Calculated properties

HSE run on Ba₂Cd(OH)₆ (P2₁/c) finished: calculated minimum vertical gap between the valence and conduction bands = 4.90 eV, bandgap calculated with spin–orbit coupling (SOC) = 4.90 eV
r2SCAN+U run on Ba₃Cr₂MoO₉ (P6₃/mmc) finished: CBM effective mass = 2.20 m0
r²SCAN run on CaPtAgGa₂ (P4/nmm) finished: absorptive part of the interband relative permittivity at 3 eV = 4.7, absorptive part of the interband relative permittivity at 5 eV = 6.2
r²SCAN run on MgZn10Ga2 (Fmmm) finished: plasma energy ħω_p = 6.72 eV, vF,rms = 10.6 ×10⁵ m/s, ρ0λ product = 12.2 ×10⁻¹⁶ Ω m², minimum plasma frequency = 6.03 eV, maximum plasma frequency = 7.84 eV, ρλ product along the best axis = 9.77 ×10⁻¹⁶ Ω m²